Calculated properties

When an H atom (neighbours Zn at 1.72 Å (which has 4 O), In at 2.13 Å (6 O); nearest O at 2.17 and 2.52 Å) with the most spin in its sphere at interstitial H (charge 0; as H on metal; nearest metals Zn at 1.7 Å, In at 2.1 Å, In at 2.7 Å, In at 3.1 Å and Ga at 3.3 Å) in amorphous InGaZnO4 is calculated with HSE06 on r2SCAN geometries (remark: a learned potential made the glass; the structure isn't a minimum in HSE06; this form is never the stable one in HSE06), the one-third of the trace of the ¹H hyperfine tensor is 855 MHz, the weakest principal hyperfine coupling to the hydrogen-1 nucleus is 854 MHz, the intermediate-magnitude principal value of the ¹H hyperfine tensor is 854 MHz and the ¹H A-tensor principal value (largest by absolute value) is 857 MHz.